First-principles data

PbGe2Si5 [Pmm2]; r2SCAN0+SOC; volume 22.4 Å³ per atom
Pd₉AlIn₂ [Immm], biaxially strained by +1.6% in the (001) plane; r2SCAN; volume 15.7 Å³ per atom
CsLaHgBr₆ [P312], at 1 GPa; PBEsol; volume 37.6 Å³ per atom
SrPd₂GeP [I4mm]; r2SCAN; volume 18.7 Å³ per atom
Co₃RuGeSi₃ [R3]; HSE06 (remark: doubtful); volume 11.8 Å³ per atom
Zr₄AlC₂As [P6̄m2]; SG4; volume 16.5 Å³ per atom
Ag₂GeMoN₄ [I4̄]; PBEsol; volume 13.3 Å³ per atom
NaIrTe₂ [P6₃/mmc], biaxially strained by +1.5% in the (0001) plane; r2SCAN; volume 26.5 Å³ per atom